Simulation summary

formula & space group & case & functional & remark & result \\
\hline
rhombohedral aluminum germanide Al6Ge5 & No. 167 & Zn_Al center, 1-in-24 replacement & HSE & - & calculated widest band gap in the vicinity of the Fermi level 0.695 eV; calculated gap between the highest occupied and lowest unoccupied levels 0.000 eV \\
tetragonal Ca5Au4In intermetallic & No. 123 & - & GGA-PBEsol & - & single-crystal elastic constant C33 72.90 GPa; single-crystal elastic constant C44 32.72 GPa; isotropic Poisson ratio (VRH) 0.312; longitudinal sound velocity v_l (polycrystalline) 3.271 km/s; polycrystalline transverse sound velocity 1.711 km/s; Debye temperature Θ_D from the average sound velocity 198.6 K \\
trigonal BaCaPt2Ga2 intermetallic & No. 164 & (11-20) surface plane, 4.4-Å-thick slab & GGA-PBEsol & - & WF 3.15 eV \\
hexagonal moly disilicide & - & Re_Si center, 1-in-18 replacement & HSE & - & substitution energy E_sub 3.64 eV \\
orthorhombic SnGe2Si4 & No. 44 & V_Si^{0} center (site 7 of 8), 28-atom supercell, elemental reference states & r²SCAN & - & formation enthalpy 2.34 eV \\
orthorhombic Mg4Te3S & No. 38 & - & PET-MAD-S 1.6+D3(BJ) (machine-learned potential) & - & E_f -1.15 eV/atom \\
gold indium telluride AuInTe2 & - & V_Au^{0} center in a sheet, 32-atom simulation cell & HSE12 & - & ionization energy 5.96 eV \\
HgAl2S4 & I-4 & neutral Hg-on-S antisite, 35-atom cell & r²SCAN & - & cell spin magnetic moment 2 μB; largest atomic spin magnetic moment 0.189 μB \\
tetragonal manganese iron sulfide MnFeS2 & No. 115 & - & HSEsol & - & magnetic moment 1.75 Bohr magnetons per atom \\
(100) tetragonal cesium silver chloride CsAgCl2 surface & No. 129 & 9.9-Å-thick slab & r2SCAN+D3(BJ) & - & ionization energy 5.57 eV \\
fergusonite lutetium orthoniobate & - & P_O center (4-fold site), doped with 6.25% phosphorus & HSE & - & a-axis lattice constant 7.243 Å; cell length b 11.17 Å; cell length c 5.134 Å; average distance from the dopant atom to the nearest neighboring atom 2.415 Å; relative change in volume per atom 7.386 % \\
hexagonal La2Ni2GeSi & No. 187 & - & GGA-PBEsol & - & density of states within about 0.2 eV of the Fermi energy 0.953 states/eV per atom; isotropic shear modulus μ (Hill approximation) 28.66 GPa; VRH-averaged elastic modulus E 78.29 GPa; single-crystal elastic constant C11 144.4 GPa; single-crystal elastic constant C12 100.2 GPa; single-crystal elastic constant C13 67.31 GPa \\
vacancy-ordered double perovskite K2TiCl6 & Fm-3m & neutral Cl vacancy, 36-atom cell, from the pure elements & HSE & doubtful: it includes the strain energy of another functional's geometry & formation enthalpy 1.96 eV \\
BeZn3Te4 & I-42m & (100) surface, 8.9 Å film & HISS & - & E_vac − E_CBM 4.33 eV \\
orthorhombic zirconium tantalum nickel germanide Zr4Ta2NiGe2 & No. 38 & - & GGA-PBEsol & - & E_f -0.44 eV/atom \\
Zr3Se4Te2 & - & freestanding sheet & r2SCAN+SOC & - & calculated gap between the highest occupied and lowest unoccupied levels 0.168 eV \\